Within rev-vdW-DF2//r2SCAN+rVV10, the reaction AlI3* → Al vacancy + AlI3(g) at a top Al atom (originally bonded to 5 F) on fivefold-coordinated site on the α-AlF$_{3}$ (01$\bar{1}$2) surface (1.92 nm² cell) (remark: not checked against measurements; a state may be metastable) is found to have an energy cost of releasing the etch product from the surface into the gas phase of 2.15 eV. Within HSE06-D3(BJ)//r2SCAN+rVV10, the reaction Al(acnac)3* + 3 H* (on O) → Al vacancy holding 3 H + Al(acnac)3(g) (acnac = 4-iminopent-2-en-2-olate) at a top Al atom (originally bonded to 3 O) on bare alpha-Al$_{2}$O$_{3}$(0001) (1.37 nm² cell) (remark: not checked against measurements; a state may be metastable; crowded by its periodic images) is found to have an energy cost of releasing the etch product from the surface into the gas phase of 5.35 eV.